* tetragonal silicon disulfide, Rh_Si, 1 in 8: PBEsol+SOC calculated widest gap near the Fermi level 1.398 eV, calculated gap between filled and empty levels 0.000 eV
* rhombohedral H3SeBr (R3m): PBEsol+D3 (remark: doubtful: it relaxed to a cell whose proportions differ from the given one's by over 8%) elastic constant C44 11.78 GPa, Poisson's ratio (Hill average) 0.314
* Sn2Si5C6Ge (R3m), N substituting for C (site 4 of 6), 1 in 18: DFT (PBEsol) (remark: doubtful: it relaxed to a cell whose proportions differ from the given one's by over 8%) density of states within about 0.4 eV of the Fermi level 0.133 states/eV per atom
* Mg7ZnO8 (R-3m): DFT (r2SCAN) lattice constant a 2.974 Å, lattice constant c 58.26 Å